Computed values

compound	symmetry	case	theory	formation energy [eV]
Cr1 Pd14 Te1	P4/mmm, No. 123	neutral Pd vacancy (site 3 of 5), supercell size: 32 atoms, reference: pure elements	r²SCAN	1.49
Ba3FeSn2O9	P-3m1	neutral Ba vacancy (site 1 of 2), 30-atom cell, from the pure elements	PBEsol	8.24